Relaxed structures from a DFT study of the recoil ejection of SiF from the surface of Si(100)-(2×1), with one OH and one H on each dimer, and every OH on the same side of the row, then modified (OH replaced by F: 3.4 per nm²)

They can include metastable forms, forms that only their symmetry keeps from distorting, and reference structures, such as a clean host or a free molecule. Many lattices were held, and may come from another functional. Learned potentials proposed many of the starting structures, and made any amorphous part.

A slab (4 F, 20 H and 56 Si atoms), relaxed in PBEsol with the first 32 atoms held:
80
Lattice="10.8715 0 0 0 10.8715 0 0 0 24.4" pbc="T T F"
H 0.806 0.806 2.006
H 6.239 0.804 2
H 1.912 1.912 2.006
H 7.35 1.914 2
H 3.524 3.524 2.006
H 8.957 3.522 2
H 4.63 4.63 2.006
H 10.068 4.632 2
H 0.804 6.239 2
H 6.242 6.242 2.006
H 7.348 7.348 2.006
H 1.914 7.35 2
H 3.522 8.957 2
H 8.959 8.959 2.006
H 4.632 10.068 2
H 10.066 10.066 2.006
Si 0 0 2.928
Si 5.436 0 2.928
Si 2.718 2.718 2.928
Si 8.154 2.718 2.928
Si 0 5.436 2.928
Si 5.436 5.436 2.928
Si 2.718 8.154 2.928
Si 8.154 8.154 2.928
Si 4.077 1.359 4.287
Si 9.513 1.359 4.287
Si 1.359 4.077 4.287
Si 6.795 4.077 4.287
Si 4.077 6.795 4.287
Si 9.513 6.795 4.287
Si 1.359 9.513 4.287
Si 6.795 9.513 4.287
Si 8.128 0.025 5.643
Si 5.455 2.699 5.643
Si 10.852 2.737 5.643
Si 8.179 5.411 5.643
Si 2.693 5.461 5.643
Si 0.019 8.135 5.643
Si 5.416 8.173 5.643
Si 2.743 10.846 5.643
Si 1.363 1.355 6.921
Si 4.073 4.081 6.922
Si 6.799 6.791 6.921
Si 9.509 9.517 6.921
Si 6.791 1.363 7.078
Si 9.516 4.073 7.078
Si 1.355 6.799 7.078
Si 4.08 9.509 7.078
Si 0 0.001 8.243
Si 2.718 2.718 8.242
Si 5.436 5.437 8.243
Si 8.154 8.154 8.242
Si 5.436 0 8.475
Si 8.154 2.718 8.474
Si 0 5.436 8.475
Si 2.718 8.154 8.474
Si 9.574 1.286 9.725
Si 4.004 1.421 9.724
Si 1.432 4.015 9.724
Si 6.733 4.151 9.724
Si 4.138 6.722 9.725
Si 9.439 6.857 9.724
Si 6.868 9.451 9.724
Si 1.298 9.587 9.724
Si 2.217 0.501 10.945
Si 0.516 2.203 10.915
Si 4.92 3.234 10.915
Si 3.218 4.935 10.945
Si 7.653 5.937 10.945
Si 5.951 7.639 10.915
Si 10.356 8.67 10.915
Si 8.654 10.371 10.945
H 2.583 0.135 12.357
F 0.102 2.618 12.434
F 5.335 2.819 12.434
H 2.853 5.301 12.357
H 8.019 5.57 12.357
F 5.538 8.054 12.435
F 10.771 8.254 12.434
H 8.288 10.737 12.357

A slab (4 F, 20 H and 56 Si atoms), relaxed in RPBE with the first 32 atoms held:
80
Lattice="10.8715 0 0 0 10.8715 0 0 0 24.4" pbc="T T F"
H 0.806 0.806 2.006
H 6.239 0.804 2
H 1.912 1.912 2.006
H 7.35 1.914 2
H 3.524 3.524 2.006
H 8.957 3.522 2
H 4.63 4.63 2.006
H 10.068 4.632 2
H 0.804 6.239 2
H 6.242 6.242 2.006
H 7.348 7.348 2.006
H 1.914 7.35 2
H 3.522 8.957 2
H 8.959 8.959 2.006
H 4.632 10.068 2
H 10.066 10.066 2.006
Si 0 0 2.928
Si 5.436 0 2.928
Si 2.718 2.718 2.928
Si 8.154 2.718 2.928
Si 0 5.436 2.928
Si 5.436 5.436 2.928
Si 2.718 8.154 2.928
Si 8.154 8.154 2.928
Si 4.077 1.359 4.287
Si 9.513 1.359 4.287
Si 1.359 4.077 4.287
Si 6.795 4.077 4.287
Si 4.077 6.795 4.287
Si 9.513 6.795 4.287
Si 1.359 9.513 4.287
Si 6.795 9.513 4.287
Si 8.13 0.024 5.67
Si 5.454 2.701 5.671
Si 10.854 2.735 5.671
Si 8.177 5.412 5.67
Si 2.695 5.46 5.67
Si 0.018 8.136 5.671
Si 5.418 8.171 5.671
Si 2.741 10.847 5.67
Si 1.363 1.355 6.979
Si 4.073 4.081 6.979
Si 6.799 6.79 6.979
Si 9.509 9.517 6.979
Si 6.791 1.363 7.126
Si 9.516 4.073 7.126
Si 1.355 6.798 7.126
Si 4.08 9.509 7.126
Si 0 0 8.328
Si 2.718 2.718 8.324
Si 5.436 5.436 8.328
Si 8.154 8.154 8.324
Si 5.436 0 8.546
Si 8.154 2.718 8.546
Si 0 5.436 8.546
Si 2.718 8.154 8.546
Si 9.572 1.288 9.828
Si 4.005 1.421 9.824
Si 1.431 4.015 9.824
Si 6.735 4.148 9.828
Si 4.137 6.723 9.828
Si 9.441 6.857 9.824
Si 6.867 9.451 9.824
Si 1.299 9.584 9.828
Si 0.508 2.212 11.047
Si 4.928 3.225 11.048
Si 5.944 7.647 11.047
Si 10.363 8.661 11.048
Si 2.226 0.493 11.077
Si 3.21 4.943 11.077
Si 7.662 5.929 11.077
Si 8.645 10.379 11.077
H 2.616 0.107 12.474
H 2.82 5.33 12.474
H 8.051 5.542 12.474
H 8.256 10.765 12.474
F 0.081 2.651 12.575
F 5.354 2.785 12.575
F 5.517 8.087 12.575
F 10.79 8.221 12.575
